DFT results

Rb2NiPt2O6 (C2/m) by r2SCAN+U -> net magnetic moment 0.18 μB per atom
Hf2TiFe2Pd2As4 (Pm) by DFT-r2SCAN -> net magnetic moment 0.37 μB per atom
CsCe2US8 (P-1) by r2SCAN+rVV10 -> net magnetic moment 0.00 μB per atom
Sc-Zr-Nb compound ScZr$_{2}$Nb (P4/mmm) by DFT-r2SCAN -> net magnetic moment 0.00 μB per atom
potassium cadmium cobalt chloride KCdCo$_{2}$Cl$_{8}$ (P-1) by r2SCAN+U+rVV10 -> net magnetic moment 0.00 μB per atom
Y5Bi2 (C2/c) by r2SCAN+rVV10 -> net magnetic moment 0.39 μB per atom
francium niobium nickel sulfide Fr$_{2}$NbNiS$_{4}$ (Fddd) by r2SCAN+rVV10 -> net magnetic moment 0.00 μB per atom
Nb-Mn-Zn compound NbMn$_{4}$Zn (F-43m) by DFT-r2SCAN -> net magnetic moment 0.00 μB per atom
MgAu(SeO$_{3}$)$_{2}$ (C2/m) by DFT-r2SCAN -> net magnetic moment 0.00 μB per atom
K3Np(PO4)2 (P21/m) by DFT-r2SCAN -> net magnetic moment 0.29 μB per atom
potassium plutonium telluride KPuTe$_{4}$ (P4/nbm) by r2SCAN+rVV10 -> net magnetic moment 0.00 μB per atom
rubidium thallium copper fluoride Rb$_{2}$TlCuF$_{6}$ (Fm-3m) by DFT-r2SCAN -> net magnetic moment 0.00 μB per atom
magnesium zinc vanadium oxide MgZn$_{6}$V$_{12}$O$_{24}$ (P1) by r2SCAN+U -> net magnetic moment 0.00 μB per atom
Pu-Pd compound Pu$_{3}$Pd$_{4}$ (R-3) by DFT-r2SCAN -> net magnetic moment 2.29 μB per atom
V-Co-Rh compound V$_{2}$CoRh$_{9}$ (P4/mmm) by DFT-r2SCAN -> net magnetic moment 0.00 μB per atom
CaNi2(VO)2(PO4)4 (Pmc21) by r2SCAN+U -> net magnetic moment 0.15 μB per atom
cesium sodium nickel bromide Cs$_{2}$NaNiBr$_{6}$ (P-3m1) by r2SCAN+U+rVV10 -> net magnetic moment 0.10 μB per atom
thallium cerium fluoride TlCeF$_{6}$ (Fm-3m) by DFT-r2SCAN -> net magnetic moment 0.12 μB per atom
cesium neptunium vanadium bromide CsNpVBr$_{6}$ (P312) by r2SCAN+U -> net magnetic moment 0.78 μB per atom
calcium manganese zirconium nitride CaMnZr$_{2}$N$_{4}$ (Cmcm) by DFT-r2SCAN -> net magnetic moment 0.00 μB per atom
iron selenide Fe$_{2}$Se (Cmcm) by r2SCAN+rVV10 -> net magnetic moment 0.00 μB per atom
Fe-Ni-Al compound FeNi$_{4}$Al (C2/m) by DFT-r2SCAN -> net magnetic moment 0.00 μB per atom
lanthanum manganese sulfide La$_{3}$MnS$_{6}$ (Cmc2$_{1}$) by r2SCAN+rVV10 -> net magnetic moment 0.40 μB per atom
Ti-Ta-Co compound TiTaCo (Fmmm) by DFT-r2SCAN -> net magnetic moment 0.07 μB per atom
bismuth ruthenium oxide BiRuO$_{4}$ (Pc) by DFT-r2SCAN -> net magnetic moment 0.00 μB per atom
strontium manganese iridium germanide Sr$_{2}$MnIr$_{4}$Ge$_{3}$ (P-4m2) by DFT-r2SCAN -> net magnetic moment 0.00 μB per atom
V$_{5}$Ge$_{3}$B (P6$_{3}$/mcm) by DFT-r2SCAN -> net magnetic moment 0.00 μB per atom
SRO (P6$_{3}$mc) by DFT-r2SCAN -> net magnetic moment 0.00 μB per atom [experimental value: SrRuO3 (orthorhombic perovskite, Pnma): saturation moment per atom = 0.28 μB]
sodium uranium zirconium selenide NaUZrSe$_{4}$ (Imma) by r2SCAN+rVV10 -> net magnetic moment 0.43 μB per atom
Cu3MoTe4 (P-43m) by r2SCAN+rVV10 -> net magnetic moment 0.12 μB per atom
Y-Au-In compound Y$_{11}$Au$_{4}$In$_{9}$ (Cmmm) by DFT-r2SCAN -> net magnetic moment 0.01 μB per atom
Hf-Co-Pd-Al compound HfCoPdAl (F-43m) by DFT-r2SCAN -> net magnetic moment 0.00 μB per atom